DFT results

Crystal & Space group & System & Method & Remark & Result & experiment \\
\hline
Sr$_2$NbMoO$_6$ & I4/m, No. 87 & - & HSE06 & - & theoretical smallest direct band-gap energy E$_g$,dir 1.78 eV & - \\
NaSrI3 & R-3 & - & HSE06 & - & theoretical smallest direct band-gap energy E$_g$,dir 4.93 eV & - \\
SrMnN$_2$ & P4/nmm, No. 129 & - & r²SCAN & - & cell volume per atom 13.3 Å³ per atom & - \\
Sc$_6$Fe$_{16}$Si$_7$ & I4/mmm, No. 139 & double counting: fixed, bands: pbesol, kelvin: 600 & PBEsol+DMFT at 600 K with a fixed double counting, paramagnetic & - & band gap of the paramagnetic state from DMFT 0.0 eV; DMFT quasiparticle mass enhancement m*/m$_b$ 2.08; DMFT electronic specific heat coefficient per formula unit 197.9 mJ/(mol K²); maximum single-axis long-lived local moment of the paramagnetic phase from DMFT 1.05 μB; largest instantaneous local magnetic moment along one axis from DMFT 2.01 μB & - \\
Li$_8$Mn$_3$Sn$_4$O$_{15}$ & Cm, No. 8 & - & r2SCAN+U & - & site magnetic moment (max.) 3.91 μB; μ$_{0M}$ 0.00 T; energy change from FM to the most stable non-FM ordering -203 meV per magnetic atom & - \\
Au$_5$SbS$_4$ & R3, No. 146 & - & r2SCAN+rVV10 & - & cell volume per atom 26.4 Å³ per atom & - \\
Ni$_3$Al$_4$Ge$_3$ & Im-3m, No. 229 & - & r²SCAN & - & cell volume per atom 14.8 Å³ per atom & - \\
CoMn$_2$O$_5$(OH) & Pmn2$_1$, No. 31 & - & r²SCAN & - & shear modulus 144 GPa; E 352 GPa & - \\
ZrTaMn$_4$ & R3m, No. 160 & - & r²SCAN & - & cell volume per atom 15.4 Å³ per atom & - \\
FeSbO$_4$ & P2$_1$/c, No. 14 & - & r2SCAN+U & - & theoretical smallest direct band-gap energy E$_g$,dir 2.49 eV & - \\
CaYNiF7 & Pnma & - & r2SCAN+U & - & cell volume per atom 13.5 Å³ per atom & - \\
Mn2WO7 & P21/c & - & r2SCAN+U+rVV10 & - & ΔE$_f$ -1.94 eV/atom & - \\
Ba$_2$Ag$_2$WTe$_5$ & P-3, No. 147 & - & r²SCAN & - & total magnetic moment per atom 0.00 μB/atom & - \\
LuNi3H & Pm-3m & double counting: fixed, bands: r2scan, kelvin: 600 & r2SCAN+DMFT at 600 K with a fixed double counting & - & DMFT magnetic-ion character of the band-edge states (lesser of the two edge values, 0 if there is no gap or a broad band defines it) 0.00 % & - \\
TlAgCd2Te3 & P63/mmc & - & r2SCAN+rVV10 & - & total magnetic moment per atom 0.00 μB/atom & - \\
GaNbSbO5 & C2/c & - & r2SCAN+rVV10 & - & cell volume per atom 12.5 Å³ per atom & - \\
CaY2HfSe6 & R3 & - & r²SCAN & - & ΔE$_f$ -1.97 eV/atom & - \\
Cu$_3$BO$_6$ & Pnma, No. 62 & - & r²SCAN & the magnetic order is undecided & total magnetic moment per atom 0.20 μB/atom & - \\
IrAsS$_3$ & P2$_1$/c, No. 14 & - & r2SCAN+rVV10 & - & theoretical smallest direct band-gap energy E$_g$,dir 1.15 eV & - \\
Nb$_2$V$_4$InSn & P4/mmm, No. 123 & double counting: fixed, bands: pbesol, kelvin: 600 & PBEsol+DMFT at 600 K with a fixed double counting, paramagnetic & - & band gap of the paramagnetic state from DMFT 0.0 eV; DMFT quasiparticle mass enhancement m*/m$_b$ 1.58; DMFT electronic specific heat coefficient per formula unit 43.2 mJ/(mol K²); maximum single-axis long-lived local moment of the paramagnetic phase from DMFT 0.65 μB; largest instantaneous local magnetic moment along one axis from DMFT 2.04 μB & - \\
V2Mn2C & P4/nmm & - & r²SCAN & - & ΔE$_f$ -0.33 eV/atom & - \\
ordered Cs$_{0.6}$Li$_{0.4}$I & Pnma, No. 62 & - & r²SCAN & - & bulk elastic modulus 9 GPa & - \\
ordered In$_{0.5}$Al$_{0.5}$N & Pna2$_1$, No. 33 & - & HSE06 & - & theoretical smallest direct band-gap energy E$_g$,dir 2.82 eV; crystal density 5.58 g/cm^3; energy relative to competing phases 53 meV per atom & In0.5Al0.5N (alloy, wurtzite, P63mc): optical gap = 2.56 eV (film, sputtered on sapphire, degenerate n-type 10^20-10^21 cm-3, Burstein-Moss shifted) \\
AlTi$_3$O$_6$ & Pna2$_1$, No. 33 & - & r²SCAN & - & cell volume per atom 10.5 Å³ per atom & - \\
HfTe2 & P63mc & - & r2SCAN+rVV10 & - & ΔE$_f$ -0.97 eV/atom & - \\
Sc$_3$O$_4$ & Cmcm, No. 63 & - & r²SCAN & - & cell volume per atom 11.1 Å³ per atom & - \\
Cs$_2$Cd$_3$Te$_4$ & Ibam, No. 72 & - & r2SCAN+rVV10 & - & bulk elastic modulus 20 GPa & - \\
LiYZrON$_2$ & R3m, No. 160 & - & evGW0 & - & theoretical E$_g$ 3.38 eV & - \\
YFeRhSi$_2$ & P4/nmm, No. 129 & - & r²SCAN & - & theoretical E$_g$ 0.00 eV & - \\
Ca$_2$SnS$_4$ & C2/m, No. 12 & (001) facet & r2SCAN+rVV10 & perhaps lowered by a distortion & E$_{surf}$ 0.28 J m-2 & - \\
PdTiO$_2$ & P2$_1$/m, No. 11 & - & r2SCAN+U & - & cell volume per atom 12.4 Å³ per atom & - \\
Te$_2$S$_4$ & C2/m, No. 12 & light: 520, lifetime: 1, gap: HSE06, bands: semilocal & a photovoltaic cell's simulation (drift-diffusion, with HSE06's gap and AMSET on r2SCAN's bands) & - & power conversion efficiency under 520 nm laser illumination 40.2 %; Voc (520 nm laser) 1.46 V; J$_{sc}$/P$_{in}$ (520 nm laser) 363 mA/W; fill factor under 520 nm laser illumination 76 % & - \\